At the r2SCAN+rVV10 on rev-vdW-DF2 geometries level, an ordered monolayer of the phosphonic acid C11H25O3P (R-PO(OH)2 → RPO3H* + ½ H2, R = undecyl) on bare Pt(111) substrate (surface density 5 molecules per nm², 1 in each cell) (remark: not checked against measurements; includes a rearrangement of the surface) shows a reaction energy per molecule (from the uncoated surface and the gas, negative if favourable) of -1.92 eV.